With r²SCAN, we obtain for Ti6Ru2CoNiCu2 [I4mm] (remark: doubtful: the cell and its end members may not have kept one structure) a mixing enthalpy with respect to P4mm Ti3RuCoCu and P4mm Ti3RuNiCu of -0.894 meV/atom.